| crystal | space group | theory | electron effective mass [m_0] |
|---|---|---|---|
| pyrophanite (manganese(II) titanate) | - | DFT (PBEsol) | 2.25 |
| CuBiSrSe₃ | Cmcm, orthorhombic | DFT (PBE) | 0.27 |